With DD-PBE0, we obtain for F on O's site in amorphous InGaZnO4 (cooled at 270 K/ps) (at an O site originally bonded to Ga at 1.82 Å, In at 2.13 Å, In at 2.18 Å) (remark: a learned potential made the glass; not checked against measurements; one site in one model) a transition level below conduction band (+1/-1) of -0.13 eV.